At the RPBE ΔSCF on r2SCAN+rVV10 geometries level, a surface Mo atom (bonded to H, 2 O and 10 Mo; 1.1 Å below the adsorbate-free surface's top heavy atom) beside reacted SiH3(NMe2) (split into C2H8NSi (on Mo and O) and H (on Mo)) on Mo(110), with half a layer of O in threefold hollows (2×1) (coverage 0.89 per nm²) (remark: its lab check passed, but had no case like this; other products may be lower) shows a Mo 3d5/2 core-level binding energy (CLBE, Fermi-level reference, aligned to one measured peak) of 228.27 eV and an EB(Mo 3d5/2) − EB(substrate Mo 3d5/2) of 0.37 eV.